compound	space group	method	result
CaLaFeWO$_6$	P1, triclinic	r2SCAN+U	magnitude of m$_s$(Fe) with SOC 3.41 μ_B; magnitude of m$_s$(W) with SOC 0.38 μ_B
Ga$_3$Sn(BO$_3$)$_4$	R32, rhombohedral	r²SCAN	magnitude of m$_s$(Sn) with SOC 0.20 μ_B
Np$_2$BrF$_6$	C2/m, monoclinic	r2SCAN+U	magnitude of m$_s$(Np) with SOC 2.91 μ_B; total spin moment (SOC included) 6.74 μB per formula unit
Na5MnI8	Cmmm	r2SCAN+U+rVV10	magnitude of m$_s$(Mn) with SOC 4.37 μ_B; total spin moment (SOC included) 4.09 μB per formula unit
Ba$_2$MnPuO$_6$	Fm$\bar{3}$m, cubic	r2SCAN+U	magnitude of m$_s$(Mn) with SOC 2.80 μ_B; magnitude of m$_s$(Pu) with SOC 3.24 μ_B
Fe$_2$Ni$_3$Pt$_3$	Pmmm, orthorhombic	r²SCAN	magnitude of m$_s$(Fe) with SOC 3.41 μ_B; magnitude of m$_s$(Ni) with SOC 0.91 μ_B; magnitude of m$_s$(Pt) with SOC 0.41 μ_B; total spin moment (SOC included) 10.36 μB per formula unit
La2NiIr3Si4	P-4m2	r²SCAN	magnitude of m$_s$(Ni) with SOC 0.35 μ_B
HfMn$_6$Si$_6$	P6/mmm, hexagonal	r²SCAN	magnitude of m$_s$(Mn) with SOC 2.19 μ_B
Cs2TaCl6	Fm-3m	r2SCAN+rVV10	magnitude of m$_s$(Ta) with SOC 0.54 μ_B; total spin moment (SOC included) 0.97 μB per formula unit
TiTa4Nb3	Pmmm	r²SCAN	magnitude of m$_s$(Ti) with SOC 0.49 μ_B
Cs$_2$IrTe$_3$O$_{12}$	C2/m, monoclinic	r²SCAN	magnitude of m$_s$(Ir) with SOC 0.43 μ_B; total spin moment (SOC included) 0.94 μB per formula unit
Tl$_2$Mn$_2$TiTe$_6$	C2/m, monoclinic	r2SCAN+rVV10	magnitude of m$_s$(Mn) with SOC 4.11 μ_B; magnitude of m$_s$(Ti) with SOC 0.43 μ_B; total spin moment (SOC included) 8.38 μB per formula unit
TlNiCoCl$_6$	P312, trigonal	r2SCAN+U+rVV10	magnitude of m$_s$(Ni) with SOC 1.67 μ_B; total spin moment (SOC included) 2.00 μB per formula unit
Y$_2$CoPt$_3$Al$_4$	P$\bar{4}$m2, tetragonal	r²SCAN	magnitude of m$_s$(Co) with SOC 1.23 μ_B
AlRuIrO$_6$	P$\bar{3}$1c, trigonal	r²SCAN	magnitude of m$_s$(Ru) with SOC 1.12 μ_B; total spin moment (SOC included) 2.14 μB per formula unit
GaCmTeO$_6$	P$\bar{3}$1c, trigonal	r²SCAN	abs(m$_s$) on Cm (SOC) 6.30 μ_B